Simulation summary

amorphous InGaZnO4 of low density (4.75 g/cm³), Ga atom (bonded to 4 O; 3.96 Å from the defect) at an O vacancy (charge 0; the missing O was bonded to 2 In and 1 Ga; nearest metals Ga at 1.4 Å, In at 1.7 Å, In at 2.3 Å, Ga at 3.3 Å and Zn at 3.8 Å) by r2SCAN (remark: not checked against measurements; a learned potential made the glass; with the core hole its sign may differ) => initial-state ΔBE(Ga 1s) vs. the Ga mean in the defect-free film 0.23 eV, ΔEB(Ga 1s, initial state) with respect to the same site in the defect-free cell 0.03 eV
non-crystalline Ga-Zn oxide of metal composition Ga:Zn = 5:1, Ga atom (neighbours O at 1.81, 1.82 and 1.84 Å; H at 1.56 Å; nearest metal Ga at 2.81 Å; 1.56 Å from the defect) at an O vacancy holding two H (charge +2; as one H on metal and a hydroxyl; the missing O was bonded to 3 Ga; nearest metals Ga at 1.8 Å, Ga at 1.9 Å, Ga at 2.2 Å, Ga at 3.4 Å and Ga at 3.7 Å) by r2SCAN (remark: not checked against measurements; a learned potential made the glass; without the cell's charged background, about 0.2 eV higher per unit of positive charge; with the core hole its sign may differ) => initial-state ΔBE(Ga 1s) vs. the Ga mean in the defect-free film 0.63 eV, ΔEB(Ga 1s, initial state) with respect to the same site in the defect-free cell 0.64 eV
a-In–Ga–Zn–O with cation ratio In:Ga:Zn = 1:1:2, Ga atom (bonded to 4 O; 3.82 Å from the defect) at interstitial H (charge +1; as a hydroxyl; nearest metals Zn at 2.3 Å, In at 2.5 Å, Zn at 2.6 Å, In at 2.7 Å and Zn at 3.2 Å) by r2SCAN (remark: not checked against measurements; a learned potential made the glass; without the cell's charged background, about 0.2 eV higher per unit of positive charge; with the core hole its sign may differ) => initial-state ΔBE(Ga 1s) vs. the Ga mean in the defect-free film 0.07 eV, ΔEB(Ga 1s, initial state) with respect to the same site in the defect-free cell 0.03 eV
a-In–Ga–Zn–O with cation ratio In:Ga:Zn = 2:1:1, Ga atom (neighbours O at 1.82, 1.85 and 1.88 Å; H at 1.69 Å; nearest metal In at 2.98 Å; 1.69 Å from the defect) at an O vacancy holding one H (charge -1; as H on metal; the missing O was bonded to 1 In and 2 Ga; nearest metals Ga at 1.8 Å, In at 2.1 Å, Ga at 2.7 Å, In at 3.2 Å and Zn at 3.3 Å) by r2SCAN (remark: not checked against measurements; a learned potential made the glass; it may ionize in a larger cell; metals trap two of the electrons, and in HSE06 such forms are almost never as stable as charge +1; includes a lasting rearrangement of the glass; without the cell's charged background, about 0.2 eV higher per unit of positive charge; with the core hole its sign may differ) => initial-state ΔBE(Ga 1s) vs. the Ga mean in the defect-free film 0.51 eV, ΔEB(Ga 1s, initial state) with respect to the same site in the defect-free cell 0.44 eV
amorphous Ga2O3, Ga atom (bonded to 5 O and 1 H; to 5 O without the defect; 1.74 Å from the defect) at an O vacancy holding one H (charge +1; as H on metal; the missing O was bonded to 3 Ga; nearest metals Ga at 1.7 Å, Ga at 1.9 Å, Ga at 2.1 Å, Ga at 3.3 Å and Ga at 3.4 Å) by r2SCAN (remark: not checked against measurements; a learned potential made the glass; without the cell's charged background, about 0.2 eV higher per unit of positive charge; with the core hole its sign may differ) => initial-state ΔBE(Ga 1s) vs. the Ga mean in the defect-free film 0.36 eV, ΔEB(Ga 1s, initial state) with respect to the same site in the defect-free cell 0.06 eV
amorphous In-Ga oxide (In:Ga = 3:1), Ga atom (neighbours O at 1.81, 1.84 and 1.85 Å; H at 1.58 Å; nearest metal In at 3.01 Å; 1.58 Å from the defect) at an O vacancy holding two H (charge +2; as one H on metal and a hydroxyl; the missing O was bonded to 1 In and 2 Ga; nearest metals Ga at 1.7 Å, Ga at 2.2 Å, In at 2.4 Å, In at 3.2 Å and Ga at 3.4 Å) by r2SCAN (remark: not checked against measurements; a learned potential made the glass; includes a lasting rearrangement of the glass; without the cell's charged background, about 0.2 eV higher per unit of positive charge; with the core hole its sign may differ) => initial-state ΔBE(Ga 1s) vs. the Ga mean in the defect-free film 0.37 eV, ΔEB(Ga 1s, initial state) with respect to the same site in the defect-free cell 0.36 eV
a-In–Ga–Zn–O with cation ratio In:Ga:Zn = 4:1:1, Ga atom (bonded to 5 O; 3.18 Å from the defect) at interstitial H (charge +1; as a hydroxyl; nearest metals Ga at 2.4 Å, In at 2.6 Å, In at 2.6 Å, In at 2.9 Å and Ga at 3.2 Å) by r2SCAN (remark: not checked against measurements; a learned potential made the glass; without the cell's charged background, about 0.2 eV higher per unit of positive charge; with the core hole its sign may differ) => initial-state ΔBE(Ga 1s) vs. the Ga mean in the defect-free film -0.24 eV, ΔEB(Ga 1s, initial state) with respect to the same site in the defect-free cell 0.06 eV
a-In–Ga–Zn–O with cation ratio In:Ga:Zn = 1:3:2, Ga atom (bonded to 4 O; 3.72 Å from the defect) at interstitial H (charge -1; as H on metal; nearest metals Zn at 1.6 Å, Ga at 1.8 Å, Zn at 2.8 Å, Zn at 2.9 Å and Ga at 2.9 Å) by r2SCAN (remark: not checked against measurements; a learned potential made the glass; usually not the lowest form at this charge; without the cell's charged background, about 0.2 eV higher per unit of positive charge; with the core hole its sign may differ) => initial-state ΔBE(Ga 1s) vs. the Ga mean in the defect-free film 0.15 eV, ΔEB(Ga 1s, initial state) with respect to the same site in the defect-free cell 0.07 eV
non-crystalline In-Ga oxide of metal composition In:Ga = 1:1, Ga atom (bonded to 4 O; to 5 O without the defect; 2.35 Å from the defect) at interstitial H (charge +1; as a hydroxyl; nearest metals Ga at 2.3 Å, Ga at 2.3 Å, Ga at 2.5 Å, Ga at 2.9 Å and In at 3.2 Å) by r2SCAN (remark: not checked against measurements; a learned potential made the glass; without the cell's charged background, about 0.2 eV higher per unit of positive charge; with the core hole its sign may differ) => initial-state ΔBE(Ga 1s) vs. the Ga mean in the defect-free film 0.43 eV, ΔEB(Ga 1s, initial state) with respect to the same site in the defect-free cell 0.38 eV
non-crystalline In-Ga oxide of metal composition In:Ga = 1:5, Ga atom (bonded to 4 O; to 5 O without the defect; 1.97 Å from the defect) at an O vacancy (charge +2; the missing O was bonded to 1 In and 2 Ga; nearest metals Ga at 2.0 Å, In at 2.4 Å, Ga at 2.5 Å, Ga at 3.4 Å and Ga at 3.7 Å) by r2SCAN (remark: not checked against measurements; a learned potential made the glass; the structure isn't a minimum in HSE06; includes a lasting rearrangement of the glass; without the cell's charged background, about 0.2 eV higher per unit of positive charge; with the core hole its sign may differ) => initial-state ΔBE(Ga 1s) vs. the Ga mean in the defect-free film 0.32 eV, ΔEB(Ga 1s, initial state) with respect to the same site in the defect-free cell 0.30 eV
a-In–Ga–Zn–O with cation ratio In:Ga:Zn = 1:3:6, Ga atom (bonded to 4 O; 3.29 Å from the defect) at an O vacancy (charge +2; the missing O was bonded to 1 In and 2 Zn; nearest metals In at 2.1 Å, Zn at 2.3 Å, Zn at 3.0 Å, Ga at 3.3 Å and Zn at 3.4 Å) by r2SCAN (remark: not checked against measurements; a learned potential made the glass; without the cell's charged background, about 0.2 eV higher per unit of positive charge; with the core hole its sign may differ) => initial-state ΔBE(Ga 1s) vs. the Ga mean in the defect-free film 0.51 eV, ΔEB(Ga 1s, initial state) with respect to the same site in the defect-free cell 0.17 eV
a-In–Ga–Zn–O with cation ratio In:Ga:Zn = 3:2:1, Ga atom (with a share of the trapped electrons; neighbours O at 1.87, 1.91 and 1.93 Å; nearest metal In at 2.68 Å; 1.56 Å from the defect) at an O vacancy holding one H (charge -1; as H on metal; the missing O was bonded to 3 In and 1 Ga; nearest metals Ga at 1.6 Å, In at 1.7 Å, In at 2.3 Å, In at 2.5 Å and Ga at 3.7 Å) by r2SCAN (remark: not checked against measurements; a learned potential made the glass; it may ionize in a larger cell; metals trap two of the electrons, and in HSE06 such forms are almost never as stable as charge +1; without the cell's charged background, about 0.2 eV higher per unit of positive charge; with the core hole its sign may differ) => initial-state ΔBE(Ga 1s) vs. the Ga mean in the defect-free film -0.33 eV, ΔEB(Ga 1s, initial state) with respect to the same site in the defect-free cell -0.30 eV
a-In–Ga–Zn–O with cation ratio In:Ga:Zn = 1:2:1, Ga atom (bonded to 5 O; 2.95 Å from the defect) at interstitial H (charge -1; as a hydroxyl; nearest metals Ga at 2.4 Å, In at 2.5 Å, Ga at 2.8 Å, Ga at 2.9 Å and In at 3.0 Å) by r2SCAN (remark: not checked against measurements; a learned potential made the glass; it may ionize in a larger cell; metals trap two of the electrons, and in HSE06 such forms are almost never as stable as charge +1; includes a lasting rearrangement of the glass; without the cell's charged background, about 0.2 eV higher per unit of positive charge; with the core hole its sign may differ) => initial-state ΔBE(Ga 1s) vs. the Ga mean in the defect-free film -0.07 eV, ΔEB(Ga 1s, initial state) with respect to the same site in the defect-free cell 0.19 eV
a-In–Ga–Zn–O with cation ratio In:Ga:Zn = 5:1:6, Ga atom (bonded to 5 O; 2.70 Å from the defect) at interstitial H (charge +1; as a hydroxyl; nearest metals Zn at 2.6 Å, Ga at 2.7 Å, Zn at 2.8 Å, Zn at 2.8 Å and In at 2.9 Å) by r2SCAN (remark: not checked against measurements; a learned potential made the glass; without the cell's charged background, about 0.2 eV higher per unit of positive charge; with the core hole its sign may differ) => initial-state ΔBE(Ga 1s) vs. the Ga mean in the defect-free film 0.52 eV, ΔEB(Ga 1s, initial state) with respect to the same site in the defect-free cell 0.40 eV
amorphous In-Ga-Zn oxide (In:Ga:Zn = 2:3:1), Ga atom (bonded to 5 O; 2.93 Å from the defect) at an O vacancy holding two H (charge 0; as two H on metals; the missing O was bonded to 2 In, 1 Ga and 1 Zn; nearest metals In at 1.8 Å, Ga at 2.1 Å, Zn at 2.4 Å, In at 2.4 Å and In at 3.4 Å) by r2SCAN (remark: not checked against measurements; a learned potential made the glass; with the core hole its sign may differ) => initial-state ΔBE(Ga 1s) vs. the Ga mean in the defect-free film 0.27 eV, ΔEB(Ga 1s, initial state) with respect to the same site in the defect-free cell -0.04 eV
non-crystalline Ga-Zn oxide of metal composition Ga:Zn = 1:1, Ga atom (with a share of the trapped electrons; neighbours O at 1.86, 1.87 and 1.88 Å; nearest metal Ga at 2.51 Å; 1.59 Å from the defect) at an O vacancy (charge 0; the missing O was bonded to 2 Ga and 2 Zn; nearest metals Ga at 1.4 Å, Ga at 1.6 Å, Zn at 2.3 Å, Zn at 2.8 Å and Zn at 2.9 Å) by r2SCAN (remark: not checked against measurements; a learned potential made the glass; with the core hole its sign may differ) => initial-state ΔBE(Ga 1s) vs. the Ga mean in the defect-free film -0.01 eV, ΔEB(Ga 1s, initial state) with respect to the same site in the defect-free cell 0.19 eV
amorphous In-Ga-Zn oxide (In:Ga:Zn = 4:2:3), Ga atom (bonded to 4 O; 3.25 Å from the defect) at interstitial H (charge +1; as a hydroxyl; nearest metals Zn at 2.4 Å, Zn at 2.5 Å, Ga at 2.6 Å, In at 2.7 Å and In at 2.8 Å) by r2SCAN (remark: not checked against measurements; a learned potential made the glass; without the cell's charged background, about 0.2 eV higher per unit of positive charge; with the core hole its sign may differ) => initial-state ΔBE(Ga 1s) vs. the Ga mean in the defect-free film 0.27 eV, ΔEB(Ga 1s, initial state) with respect to the same site in the defect-free cell 0.07 eV
a-In–Ga–Zn–O with cation ratio In:Ga:Zn = 1:4:1, Ga atom (bonded to 4 O; 3.89 Å from the defect) at an O vacancy holding one H (charge +1; as H on metal; the missing O was bonded to 3 Ga; nearest metals Ga at 1.8 Å, Ga at 2.0 Å, Ga at 2.2 Å, Ga at 3.1 Å and Zn at 3.1 Å) by r2SCAN (remark: not checked against measurements; a learned potential made the glass; without the cell's charged background, about 0.2 eV higher per unit of positive charge; with the core hole its sign may differ) => initial-state ΔBE(Ga 1s) vs. the Ga mean in the defect-free film 0.40 eV, ΔEB(Ga 1s, initial state) with respect to the same site in the defect-free cell 0.39 eV
a-In–Ga–Zn–O with cation ratio In:Ga:Zn = 1:1:4, Ga atom (bonded to 4 O; 3.85 Å from the defect) at an O vacancy holding one H (charge +1; as H on metal; the missing O was bonded to 1 In and 3 Zn; nearest metals Zn at 1.7 Å, Zn at 1.9 Å, In at 2.2 Å, Zn at 2.5 Å and Ga at 3.6 Å) by r2SCAN (remark: not checked against measurements; a learned potential made the glass; without the cell's charged background, about 0.2 eV higher per unit of positive charge; with the core hole its sign may differ) => initial-state ΔBE(Ga 1s) vs. the Ga mean in the defect-free film 0.06 eV, ΔEB(Ga 1s, initial state) with respect to the same site in the defect-free cell -0.01 eV
non-crystalline In-Ga oxide of metal composition In:Ga = 2:1, Ga atom (bonded to 5 O; 3.85 Å from the defect) at interstitial H (charge +1; as a hydroxyl; nearest metals In at 2.5 Å, In at 2.6 Å, Ga at 2.6 Å, In at 2.6 Å and In at 2.7 Å) by r2SCAN (remark: not checked against measurements; a learned potential made the glass; without the cell's charged background, about 0.2 eV higher per unit of positive charge; with the core hole its sign may differ) => initial-state ΔBE(Ga 1s) vs. the Ga mean in the defect-free film 0.28 eV, ΔEB(Ga 1s, initial state) with respect to the same site in the defect-free cell 0.02 eV
a-In–Ga–Zn–O with cation ratio In:Ga:Zn = 2:1:3, Ga atom (neighbours O at 1.86, 1.89, 1.89 and 1.93 Å; H at 1.82 Å; nearest metal Zn at 2.87 Å; 1.82 Å from the defect) at an O vacancy holding two H (charge +2; as one H on metal and a hydroxyl; the missing O was bonded to 1 In and 3 Zn; nearest metals Zn at 1.7 Å, Zn at 2.2 Å, Zn at 2.2 Å, In at 2.5 Å and Zn at 3.0 Å) by r2SCAN (remark: not checked against measurements; a learned potential made the glass; without the cell's charged background, about 0.2 eV higher per unit of positive charge; with the core hole its sign may differ) => initial-state ΔBE(Ga 1s) vs. the Ga mean in the defect-free film 0.12 eV, ΔEB(Ga 1s, initial state) with respect to the same site in the defect-free cell 0.04 eV